DFT results

At the r²SCAN level, the neutral Vac<sub>O</sub> defect in Tb<sub>2</sub>Ge<sub>2</sub>O<sub>7</sub> (Fd-3m) (remark: 4f moments left out) shows a change in net magnetic moment per vacancy of 0.00 Bohr magnetons.
According to r2SCAN+U, La3NiAlO7 (P63) has a volumetric mass density of 6.16 g/cm3 and a formation energy ΔE<sub>cp</sub> relative to the most competing phases of 33 meV/atom.
At the LDA level, PtHg<sub>2</sub> (P-62m) shows a B<sub>0</sub> of 137 GPa.
At the a learned potential, on a structure that the potential relaxed and DFT didn't level, K<sub>2</sub>La<sub>2</sub>O<sub>3</sub> (R-3m) shows a volume after relaxation with a machine-learning interatomic potential instead of DFT of 22.06 Å³ per atom, a MLIP formation energy (MLIP-relaxed structure, no DFT relaxation) of -2.439 eV/atom and an energy relative to competing phases from a machine-learning potential, on a geometry optimized with the potential but not with DFT of 239 meV/atom.
According to GGA-PBEsol, the (211) facet of A15 V<sub>3</sub>Sb has a workfunction of 4.1 eV.
According to HSE, NaTaNb<sub>12</sub>O<sub>33</sub> (Pmmm) has a calculated energy gap of 3.2 eV.
At the the study of a defect (r2SCAN, against HSE06's band edges) level, the H<sub>i</sub> defect in BeSiAs<sub>2</sub> (P-4m2) shows an E<sub>form</sub> (mid-gap Fermi level, growth conditions favoring the defect) of 2.02 eV.
According to r2SCAN, against HSE06's band edges, the H<sub>i</sub> defect in ZnIn<sub>2</sub>Te<sub>4</sub> (I-4) has a donor CTL below the CB minimum of 0.52 eV, an acceptor energy level E<sub>A</sub> measured from the top of the valence band of 1.17 eV, a distance of the deepest charge transition level from the closer band edge of 0.52 eV and a formation energy of H_i⁺ at the VBM of 0.79 eV.
According to r2SCAN+U, Ti<sub>18</sub>Ta<sub>2</sub>O<sub>41</sub> (C2) has a first-stage gravimetric O<sub>2</sub> release capacity of 0.9 %.
According to r2SCAN+rVV10, Sr<sub>4</sub>Mg<sub>2</sub>RuO<sub>4</sub> (I4/mmm) has a maximum local magnetic moment of 0.53 Bohr magnetons, a magnetic polarization J of 0.00 T and an energy by which FM order is favored over the best competing order of -11 meV per magnetic atom.
At the r²SCAN level, Ba2CdAs2 (Ibam) shows a r2SCAN electronic dielectric constant of 8.93.
At the r2SCAN+D4 level, Li<sub>14</sub>Pt<sub>5</sub>B<sub>10</sub>C<sub>10</sub> (P-3m1) (non-spin-polarized) shows a volumetric mass density of 6.07 g/cm3 and a total density of states (TDOS) at E<sub>F</sub> of 0.141 per eV per atom.
At the r²SCAN level, ThGeSe (I4/mmm) shows a calculated energy gap of 0.0 eV.
According to r²SCAN, LiTaTeO<sub>6</sub> (P-31c) has a calculated energy gap of 3.1 eV.
According to r2SCAN+U, TiWO<sub>5</sub> (C2/m) has an atomic volume of 13 Å³ per atom.
At the G0W0 with the Bethe-Salpeter equation (from r2SCAN) level, Hf<sub>5</sub>Sn<sub>7</sub>O<sub>24</sub> (P1) shows a calculated G0W0+BSE optical gap of 4.96 eV, a lowest direct excitonic transition energy from G₀W₀ and the Bethe–Salpeter equation of 5.03 eV and a calculated exciton binding energy included in the optical gap of 0.29 eV.